[r²SCAN] amorphous In-Ga-Zn oxide (In:Ga:Zn = 2:1:3), Zn atom (bonded to 4 O; 3.03 Å from the defect) at an O vacancy holding two H (charge 0; as two H on metals; the missing O was bonded to 3 In and 1 Zn; nearest metals In at 2.0 Å, In at 2.1 Å, Zn at 2.5 Å, In at 2.6 Å and Zn at 3.2 Å) (remark: such values missed their lab check; a learned potential made the glass): quadrupole coupling C_Q of ⁶⁷Zn = -24.3 MHz, field-gradient asymmetry η = 0.26
[ωB97M-V/SMD//B3LYP-D4] Zr–O bond cleavage by H3PO4 in the zirconium silicate cluster model ZrF3-OSi(OH)3 in aqueous solution, 1 M etchant, 3 more waters treated explicitly, bond from the metal to the incoming group forms first (remark: this method missed its lab check; the metal has fewer neighbors than in many solids, so may react far more easily than its film; the metal may hold too few waters; ωB97M-V's barriers on metals are below measured ones; forms with a further bridge, which can be much lower, were left out): Gibbs energy barrier at 25 °C (largest rise from the reactants or any minimum reached first) = 26.5 kJ/mol, log10 of the Eyring rate per bond in s⁻¹ (25 °C, 1 mol/L of etchant) = 8.2
[binary-encounter-Bethe (BEB) theory on G0W0 levels//ωB97X-D3(BJ)] gaseous N2H4, name: hydrazine (remark: not checked against measurements): electron energy at the peak of the ionization cross section = 80 eV
[r²SCAN] ScAl (Pm-3m), Sb on Al's site, rich limits set by the pure elements or spontaneous vacancies, ignoring other compounds (remark: not checked against measurements): solution energy (Sc-rich, Sb from bulk Sb) = -0.68 eV, solution energy (Al-rich, Sb from bulk Sb) = 0.30 eV
[r²SCAN+rVV10] Q³ α-cristobalite SiO2(101) surface (4.9 SiOH nm⁻²), band of the Si-O stretch of OH bonded to Si (the higher in wavenumber of 2 such; one mode per cell) at the reacting site after the step O-SiMe3* + SiH2(NEt2)2 → O-SiH2(NEt2)* + SiMe3(NEt2) (earlier: SiMe3(NMe2) binds at O-H and loses NMe2 as HNMe2), supercell cross-section 1.6 nm² (remark: not checked against measurements; the product may have lower forms): infrared intensity (per cell, field normal to the surface) = 150 km/mol
[harmonic transition-state theory on r²SCAN+rVV10//rev-vdW-DF2] reaction Rh(CH2CHCHCH2)(Cp)* → Rh(CH2CHCCH2)(Cp)* + H* on Rh(111) precovered with 12.7 H per nm², cell cross-section 1.57 nm^2 (remark: the same calculation in rev-vdW-DF2 missed its lab check on clean surfaces' barriers; the barrier may be too high, as the path starts above the reactants' lowest state; the slab's lower magnetic state isn't used; may be too fast, as any rise to the separated fragments isn't counted): log10 of the reaction probability per collision from the gas (300 °C, if the layer doesn't block it) = 0.0
[ωB97X-D3(BJ)] pre-reaction complex of the gas-phase protolysis Ta(NH2)I4 + NH3 → Ta(NH2)2I3 + HI, multiplicity = 1: entropy at 298 K and 1 bar relative to the separated reactants = -138.9 J/(mol K), total Hirshfeld charge on the first reactant's atoms = -0.22 e
[r²SCAN ΔSCF] amorphous indium gallium zinc oxide with an atomic ratio of In:Ga:Zn = 4:1:1, metal atom (of those within 4 Å) whose 1s level changes most at interstitial H (charge +1) (remark: not checked against measurements; a learned potential made the glass; without the cell's charged background, about 0.2 eV higher per unit of positive charge; some sites include a lasting rearrangement of the glass): core-level Zn 2p binding-energy shift (relative to its element's mean in the defect-free film, mean over 4 sites where that is Zn) = -0.01 eV, core-level Zn 2p binding-energy shift (relative to its element's mean in the defect-free film, lowest of 4 sites where that is Zn) = -0.47 eV, core-level Zn 2p binding-energy shift (relative to its element's mean in the defect-free film, highest of 4 sites where that is Zn) = 0.36 eV
[rev-vdW-DF2] surface step SiH3CH3* → CH3* + SiH3* on Si-terminated C54-TiSi2(111) with a preadsorbed CH3CH(CH3)O coverage of 4.4 nm⁻², cell cross-section 1.36 nm^2 (remark: the layer has a lower arrangement that the search missed; the surface itself rearranges; counts from the reactant's rearranged layer; the top may be too high, as its layer is in a higher form than the reactant's; the search may have missed a lower arrangement of the layer): C-Si distance in the transition state (breaking bond) = 2.27 Å, magnitude of the transition state's imaginary frequency (rigid slab) = 193 cm-1, net Bader charge on the adsorbate in the transition state = -0.88 e, zero-point correction to the forward barrier = -0.02 eV
[HSE06 on r²SCAN geometries] amorphous indium gallium zinc oxide with an atomic ratio of In:Ga:Zn = 2:3:1, O atom (bonded to 1 In, 1 Ga and 1 Zn; 3.11 Å from the defect) at an O vacancy holding two H (charge 0; as two H on metals; the missing O was bonded to 1 In, 2 Ga and 1 Zn; nearest metals Ga at 2.0 Å, Ga at 2.2 Å, In at 2.3 Å, Zn at 2.8 Å and Ga at 3.4 Å) (remark: such values missed their lab check; a learned potential made the glass): quadrupole coupling C_Q of ¹⁷O = 4.66 MHz
[HSE06 ΔSCF on r²SCAN geometries] amorphous In-Ga-Zn oxide (In:Ga:Zn = 2:1:2), Zn atom (neighbours O at 1.85, 1.86 and 1.99 Å; nearest metal Zn at 2.86 Å; 1.99 Å from the defect) at an O vacancy (charge +2; the missing O was bonded to 3 In and 1 Zn; nearest metals Zn at 2.0 Å, In at 2.2 Å, In at 2.6 Å, Zn at 2.8 Å and In at 3.2 Å) (remark: not checked against measurements; a learned potential made the glass; without the cell's charged background, about 0.2 eV higher per unit of positive charge): core-level Zn 2p binding-energy shift (relative to its element's mean in the defect-free film) = 0.71 eV
[rev-vdW-DF2] single titanium atom adsorbed on a suspended TiS3 monolayer (remark: depends on the cell's size; a carrier spreads over the cell; the same atoms are lower as another defect; not checked against measurements): binding energy of the free neutral atom to the sheet (positive if bound) = 6.30 eV
[ωB97M-V//ωB97X-D3(BJ)] the gas-phase abstraction W((CH3)3CN)2(N(CH3)2)2 + H → W((CH3)3CN)2(CH3NCH2)(N(CH3)2) + H2: Eckart tunneling factor at the highest transition state (100 °C) = 2.4, Eckart tunneling factor at the highest transition state (200 °C) = 1.7, Eckart tunneling factor at the highest transition state (300 °C) = 1.5, Eckart tunneling factor at the highest transition state (400 °C) = 1.3
[HISS] Si3N4/Si(111) interface with a nearby nitrogen vacancy, 4.5 Å from interface 1 in a-Si3N4, coordinated by 3 Si (remark: one site in one model; shallow levels aren't counted): stable charge with the Fermi level at the VBM of Si = 1 e, stable charge with the Fermi level at the CBM of Si = -1 e
[r²SCAN with semicore states] amorphous indium gallium zinc oxide with an atomic ratio of In:Ga:Zn = 1:2:1, O atom (bonded to 1 In, 1 Ga and 1 Zn at 1.80 to 2.06 Å), pristine, quenched model 5 (remark: such values missed their lab check; a learned potential made the glass): quadrupole coupling C_Q of ¹⁷O = 4.83 MHz
[ωB97M-V//ωB97X-D3(BJ)] gas-phase ion-pair formation e⁻ + MnCp(CO)(PF3) → MnCp(CO)⁺ + PF3⁻ + e⁻ (remark: not checked against measurements; a ground state's spin is unsure): thermochemical threshold energy at 0 K = 7.32 eV